1. bare GaN(10-10) surface, ordered monolayer of the thiol C18H38S (R-SH → RS* + H*, R = octadecyl, H* on a surface anion), molecular coverage 2.43 nm⁻², 2 per periodic cell: BEEF-vdW on rev-vdW-DF2 geometries (remark: not checked against measurements) reaction energy per molecule (from the uncoated surface and the gas, negative if favourable) -3.62 eV
2. low-density a-InGaZnO4 (ρ = 5.53 g/cm³), O atom (bonded to 3 Ga at 1.80 to 1.95 Å), quenched sample no. 7, free of defects: DFT (r2SCAN) (remark: such values missed their lab check; a learned potential made the glass) quadrupole coupling C_Q of ¹⁷O 4.69 MHz, field-gradient asymmetry η 0.26
3. amorphous indium gallium zinc oxide with an atomic ratio of In:Ga:Zn = 2:1:1, O atom (of a hydroxyl; neighbours Ga at 1.94 Å (which has 4 O), Zn at 2.19 Å (5 O), Zn at 2.31 Å (4 O); H at 0.973 Å; 0.97 Å from the defect) at interstitial H (charge +1; as a hydroxyl; nearest metals Zn at 2.4 Å, Ga at 2.5 Å, In at 2.7 Å, Zn at 2.8 Å and Ga at 3.1 Å): r2SCAN ΔSCF (remark: a learned potential made the glass; without the cell's charged background, about 0.2 eV higher per unit of positive charge) core-level O 1s binding-energy shift (relative to its element's mean in the defect-free film) 1.88 eV
4. 4H-SiC (P63mc), interstitial C next to interstitial H, in its lowest form at each charge: hybrid DFT (HSE06) (remark: not checked against measurements) transition level above valence band (+1/0) 1.30 eV, pressure coefficient of the transition level's height above the valence band (+1/0) 7 meV/GPa, pressure coefficient of the transition level's depth below the conduction band (+1/0) -4 meV/GPa
5. bare Ru(0001), reaction C6H9* + H2 → hexyne + H* at a full inhibitor layer of 3-hexyne (bound by hexyne → C6H9* + ½ H2; 3.2 per nm²), 1.57 nm² cell: rev-vdW-DF2//r2SCAN+rVV10 (remark: r2SCAN+rVV10 missed its lab check on layers' densities and losses) reaction energy (from the separated reactants to the adsorbed products) -0.87 eV, reaction energy (from the separated reactants to the separated products) 1.53 eV, desorption energy of the gaseous product 2.40 eV
6. amorphous In-Ga oxide (In:Ga = 1:2), O atom (bonded to 1 In and 2 Ga at 1.89 to 2.05 Å), defect-free, quenched sample 2: DFT (r2SCAN) (remark: such values missed their lab check; a learned potential made the glass) quadrupole coupling C_Q of ¹⁷O 4.91 MHz, field-gradient asymmetry η 0.16
7. diamond cubic Si (Fd-3m), vacancy of Si next to interstitial H, net spin 0 μB at charge +1 and 1 μB at charge 0: DFT (r2SCAN) (remark: this method missed its lab check) transition level above valence band (+1/0) 0.05 eV, transition level below conduction band (+1/0) 0.72 eV
8. Co(0001) slab with adsorbed Al(acac)(CH3)2, acac: acetylacetonate: detailed balance with unit sticking on r2SCAN+rVV10//rev-vdW-DF2 (remark: the same calculation in rev-vdW-DF2 missed its lab check on binding energies) log10 of the desorption rate constant in s⁻¹ (200 °C) 4.0, log10 of the desorption rate constant in s⁻¹ (300 °C) 6.9, log10 of the desorption rate constant in s⁻¹ (400 °C) 8.8
9. gas-phase EI fragmentation ZrCl3(NCO) + e⁻ → [ZrCl2(NCO)]⁺ + Cl + 2e⁻: PBE0-D3(BJ)//ωB97X-D3(BJ) (remark: not checked against measurements) thermochemical threshold energy at 0 K 12.50 eV
10. isolated Ge⁰–Cs⁰ atom pair, lowest electronic state found, head-on collision, vs. center-of-mass energy: scalar-relativistic PBE0 (remark: not checked against measurements) distance of closest approach (at 1000 eV) 0.666 Å, distance of closest approach (at 3000 eV) 0.4704 Å
11. CF3CO adsorbed on Rh(111) precovered with 6.0 O per nm², 1.01 nm² cell: rev-vdW-DF2 net Bader charge on the adsorbate -0.38 e, work function change on adsorption 0.21 eV, highest harmonic wavenumber of the adsorbate 1320 cm-1
12. NiSi2 (110) surface, fluorite structure, unreconstructed, terrace ending in a whole Si-Ni-Si layer, vicinal to (111), third lowest-energy edge termination in PBEsol at midway chemical potentials, whose least coordinated atom is Si with 3 neighbours, with 1 more Si atom per period than the crystal and its terraces would have: LDA on rescaled PBEsol geometries (remark: not checked against measurements) surface energy (chemical potentials midway between the pure elements' limits) 2.24 J/m2
13. isolated F⁰–Ga⁰ atom pair, lowest state found, E_int/V_nn, with V_nn the nuclear repulsion energy: scalar-relativistic r2SCAN (remark: not checked against measurements) screening function (0.45 Å apart) 0.0839, screening function (0.5 Å apart) 0.0678, screening function (0.6 Å apart) 0.0457, screening function (0.7 Å apart) 0.0318, screening function (0.8 Å apart) 0.0221, screening function (0.9 Å apart) 0.0145
14. N(CH3)2/PtSi(011), Si-terminated (axes b < a < c), surface cell area 1.58 nm²: optB88-vdW//rev-vdW-DF2 (remark: not checked against measurements) mean formation energy per adsorbate (5.1 per nm², against CH4(g), NH3(g) and H2(g)) 0.50 eV
15. OH-terminated α-cristobalite SiO2(101) with 4.9 single Si-OH groups per nm², band of the Si-O stretch of OH bonded to Si (mixed with the motion of the slab's own bonds; one mode per cell) at the reacting site after the step O-H* + RuCp2 → O-Ru(C5H5)* + CpH, cell area 1.6 nm²: r2SCAN+rVV10 (remark: not checked against measurements; the product may have lower forms) infrared intensity (per cell, field normal to the surface) 54 km/mol
16. the reaction SiCl3CH3* → SiCl2CH3* + Cl* on Ni(111): rev-vdW-DF2 Si-Cl distance in the transition state (breaking bond) 2.11 Å, magnitude of the transition state's imaginary frequency (rigid slab) 125 cm-1, net Bader charge on the adsorbate in the transition state -0.09 e, zero-point correction to the forward barrier -0.01 eV
17. bare cubic TaN(100), distorted, C atom (bonded to 2 H, C and S) of intact adsorbed EtSH, coverage 0.65 per nm²: RPBE ΔSCF on r2SCAN+rVV10 geometries (remark: its lab check passed, but had no case like this; the thin slab distorts; the surface is metastable, as it has a lower form; the slab is probably too thin, so it may be 0.4 eV off) core-level C 1s binding energy (from the Fermi level, calibrated to one measured line) 286.19 eV
18. bare NiAl(110) surface, reaction [C6H6N]* + MoCl5 → Cl* + [C6H6N]MoCl4 at a full inhibitor layer of aniline (bound by aniline → C6H6N* + ½ H2; 4.3 per nm²), 0.92 nm² slab cell, gas phase at 10 Pa: transition-state theory on r2SCAN+rVV10 (remark: not checked against measurements; a lower path may exist; from a constrained structure, not a true saddle; the adsorbed precursor is ionized, so this holds only at about one per cell; the top may be a constrained point on the way into the layer; with estimated vibrations) Arrhenius activation energy of the reaction from the adsorbed state (400 °C) 2.00 eV, log10 of the prefactor of the reaction from the adsorbed state in s⁻¹ (400 °C) 12.6, log10 of the rate constant of the reaction from the adsorbed state in s⁻¹ (400 °C) -2.3
19. gas-phase dissociative ionization e⁻ + SiF2(OMe) → SiF(OMe) + F⁺ + 2 e⁻: ωB97M-V//ωB97X-D3(BJ) (remark: not checked against measurements) thermochemical threshold energy at 0 K 21.71 eV
20. isolated Mo adatom on Cu(100) whose top layer contains Mn at a fraction of 1/4: DFT-PBEsol (remark: the same calculation in r2SCAN+rVV10 missed its lab check on metal adatoms; functionals disagree on its spin; the added element's arrangement is assumed) adsorption energy from the free atom (negative if bound) -4.321 eV
21. isolated Kr⁰–Zr⁰ atom pair, lowest-energy state found, with respect to the isolated atoms: scalar-relativistic Hartree-Fock (remark: not checked against measurements) interaction energy (0.3 Å apart) 9100.2 eV, interaction energy (0.35 Å apart) 6083.8 eV, interaction energy (0.4 Å apart) 4240.8 eV, interaction energy (0.45 Å apart) 3092.3 eV, interaction energy (0.5 Å apart) 2255.2 eV, interaction energy (0.6 Å apart) 1211.3 eV
22. isolated slab with 6 metal-atom layers built from bulk P21/c Hf0.5Zr0.5O2 in the (010) orientation, alternating planes of hafnium and zirconium, uptake of 1 H2O per 27 Å² cell on each face: r2SCAN+rVV10 (remark: not checked against measurements) energy relative to the bulk monoclinic (P21/c) phase and free H2O at 0 K 218.3 meV per cation
23. P_Mo in Mo(111) (site depth 2.5 Å): r2SCAN+rVV10 on rescaled rev-vdW-DF2 geometries (remark: the same calculation in rev-vdW-DF2 missed its lab check on pure metals) substitution energy (P taken from gaseous PH3 minus 3/2 H2, Mo returned to solid Mo) 0.22 eV, segregation energy (from the like site 5.2 Å deep, negative if this site is favored) -0.03 eV
24. AlN(10-10) with NH2 on every surface Al and H on every surface N, one per atom, reaction N-H* + AlEt3 → N-AlEt2* + C2H6 (first ligand exchange), 0.93 nm² surface cell: r2SCAN+rVV10 H-C distance at the transition state (a bond that the reaction forms) 1.56 Å, Al-N distance at the transition state (a bond that the reaction forms) 2.01 Å, N-H distance at the transition state (a bond that the reaction breaks) 1.18 Å, Al-C distance at the transition state (a bond that the reaction breaks) 2.32 Å, lower bound on the transition state's imaginary frequency 885 cm-1